Computed values

crystal	symmetry	system	functional	remark	result
dissociation of adsorbed CFCOH into adsorbed CFCO and H on Cu(111)	-	-	rev-vdW-DF2	this method missed its lab check	transition-state energy relative to the adsorbed reactant 1.43 eV; TS energy vs. gas-phase reactant -1.25 eV
Ruddlesden-Popper Sr3Ti2O7	-	(001) film at +1% biaxial strain, space group I4/mmm, the ideal Ruddlesden-Popper cell's axes a ≤ b	PBEsol on r²SCAN+rVV10 geometries	this method missed its lab check	high-frequency dielectric constant along a 5.51; ε^∞_bb 5.51; c-axis electronic dielectric constant 5.28
Y-doped rutile TiO2 with 1 Y replacing Ti and 1 interstitial H per 16 formula units	-	lowest-energy arrangement identified, zero stress, space group P1, ideal rutile cell setting with a ≤ b	DFT-LDA	the same calculation in PBEsol on the r2SCAN+rVV10 structure missed its lab check; the rutile cell can't hold a distortion that may lower it	high-frequency dielectric constant along a 6.95; ε^∞_bb 6.98; c-axis electronic dielectric constant 8.15
Y-doped wurtzite Ga0.75Sc0.25N with Y on 16.7% of cation sites	-	zero stress, single Ga28Sc12Y8N48 SQS, homogeneous polarization switching via the nonpolar h-BN-like phase	DFT (r2SCAN)	the same calculation in r2SCAN+rVV10 missed its lab check; real films switch at far lower fields	intrinsic switching field from the maximum slope of the energy path, forward 16.8 MV/cm; intrinsic coercive field for backward switching, from the steepest slope of the energy path 17.9 MV/cm
uncovered Ru(0001) surface	-	reaction NMe2* → MeN=CH2* + H* (ligand's decomposition on a metal; following HNMe2 → NMe2* + H), slab model with a 1.01 nm² lateral cell	transition-state theory on rev-vdW-DF2//r²SCAN+rVV10	-	log10 k (k in s⁻¹) at 100 °C 8.9; log10 k (k in s⁻¹) at 200 °C 9.7; log10 k (k in s⁻¹) at 300 °C 10.3; log10 k (k in s⁻¹) at 400 °C 10.7
diamond cubic Si	Fd-3m	Se on Si's site next to interstitial N, charge +1, Cs symmetry, atom: the defect's N, with 3 Si as neighbours	DFT (r2SCAN)	-	largest wavenumber from the one-atom partial Hessian (rest of the lattice frozen) 949 cm-1; Einstein-oscillator wavenumber ν̃_E for one atom vibrating along its second-stiffest axis in an otherwise rigid lattice 577 cm-1; lowest principal Einstein frequency of the atom with the rest of the lattice held fixed 251 cm-1
Cl_O in amorphous In-Ga-Zn-O (In:Ga:Zn = 5:1:6)	-	-	DFT (r2SCAN)	a learned potential made the glass; not checked against measurements	RMS deviation of the O vacancy filling reaction energy from its site average (source ½Cl2, q = 0 unfilled and +1 filled, electron chemical potential at the CBM) 0.49 eV; RMS deviation of the O vacancy filling reaction energy from its site average (source ½Cl2, q = +2 unfilled and +1 filled, electron chemical potential at the CBM) 0.25 eV
amorphous In-Ga-Zn oxide (In:Ga:Zn = 2:1:3)	-	In atom (neighbours O at 2.06, 2.07, 2.08, 2.18 and 2.28 Å; nearest metal Ga at 3.27 Å; 4.31 Å from the defect) at an O vacancy (charge +1; the missing O was bonded to 2 In and 2 Zn; nearest metals Zn at 2.0 Å, In at 2.1 Å, In at 2.4 Å, Zn at 2.8 Å and In at 3.4 Å)	DFT (r2SCAN)	not checked against measurements; a learned potential made the glass; it may ionize in a larger cell; this method's Ga and In couplings were 30 to 70% too small in two measured radicals; the isotropic part lacks core polarization; this form is never the stable one in HSE06	Fermi contact term for ¹¹⁵In 113 MHz; principal ¹¹⁵In hyperfine coupling constant of least magnitude 112 MHz; principal value of A(¹¹⁵In) with the second-largest magnitude 113 MHz; principal value of A(¹¹⁵In) with the largest magnitude 115 MHz
amorphous Al2O3 with 7.2 OH/nm²	-	reaction MoCl5 → MoCl4* + Cl* at a full inhibitor layer of aniline (bound by aniline + OH* → C6H6N* + H2O; 4.5 per nm²), 1.11 nm² of surface per supercell	HSE06-D3(BJ)//r²SCAN+rVV10	not checked against measurements; a structure isn't fully relaxed; from a constrained structure, not a true saddle; one patch of a glass that a learned potential made; the slab has a lower form	TS energy relative to separated reactants 2.60 eV; transition-state destabilization by the inhibitor (positive if raised), inhibited minus uninhibited surface at their respective best sites 4.56 eV
free pair of neutral silicon and scandium atoms	-	pair energy minus the sum of the isolated-atom energies, lowest state found	scalar-relativistic ωB97M-V	not checked against measurements	interatomic potential at 1.6 Å 4.657 eV; interatomic potential at 1.8 Å 1.047 eV; interatomic potential at 2 Å -0.523 eV; interatomic potential at 2.2 Å -1.237 eV
amorphous SiO2 with 4.1 OH per nm²	-	reaction O-H* + Ru(tmm)(CO)3 → O-Ru(CO)3(tmm·H)* (Ru(tmm)(CO)3 = tricarbonyl(trimethylenemethane)ruthenium) at a full inhibitor layer of 2,2,6,6-tetramethyl-3,5-heptanedione (enol) (bound by Hthd + OH* → C11H19O2* + H2O; 1.4 per nm²), less one molecule per cell,, 1.45 nm² cell	HSE06-D3(BJ)//r²SCAN+rVV10	not checked against measurements; one patch of a glass that a learned potential made; the slab has a lower form	TS energy relative to separated reactants 0.30 eV; ETS − EIS, with the adsorbed state as initial state (IS) 1.14 eV; transition-state destabilization by the inhibitor (positive if raised), inhibited minus uninhibited surface at their respective best sites 0.18 eV; ΔEr for forming the adsorbed products from the non-interacting reactants -0.87 eV
unimolecular dissociation pathway CoCl(OH)⁻ → OH⁻ + CoCl in vacuum	-	-	ωB97M-V//ωB97X-D3(BJ)	not checked against measurements	ΔE of dissociation at 0 K 4.21 eV
wurtzite Al0.67Sc0.33N with Zn on 8.33% of the cation sites and Hf on 8.33% of the cation sites	-	stress-free, one quasi-random Al24Sc16Hf4Zn4N48 cell	r²SCAN+rVV10	-	cell volume divided by the number of cation sites 23.90 Å3; lattice parameter ratio c/a 1.489; average internal structural parameter u 0.4041
reaction Al(Me-amd)(CH3)* → Al(Me-amd)* + CH3* on Al-terminated θ-CuAl2(001) precovered with 8.2 N per nm²	-	1.46 nm² cell, Me-amd: N,N'-dimethylacetamidinate	rev-vdW-DF2	the saddle has no imaginary mode on a rigid slab; the surface itself rearranges; the search may have missed a lower arrangement of the layer; may include a further rebuilding of the surface	Al-C separation at the saddle point for the dissociating bond 3.19 Å; Bader charge on the adsorbate in the transition state (net) -0.94 e; zero-point energy contribution to the forward activation barrier -0.02 eV
conversion of surface-bound cyclo[C(C)CHCHCHCH] to cyclo[C(C)CCHCHCH] by O adatoms, with OH* as co-product, on Rh(111)	-	-	harmonic transition-state theory on optB88-vdW//rev-vdW-DF2	the same calculation in rev-vdW-DF2 missed its lab check on barriers	lg(kf/s⁻¹) at 200 °C, site-normalised, unit coverages -3.8; lg(kf/s⁻¹) at 300 °C, site-normalised, unit coverages -0.8; lg(kf/s⁻¹) at 400 °C, site-normalised, unit coverages 1.3; common logarithm of the rate constant of the back reaction in s⁻¹ per site, at 300 °C and unit coverages 5.4
isolated Sn atom on unsupported graphene with a divacancy whose rim has 4 C sites occupied by O	-	-	HSE06+rVV10 on r²SCAN+rVV10 geometries	not checked against measurements	barrier to cross the sheet from its landing position 1.92 eV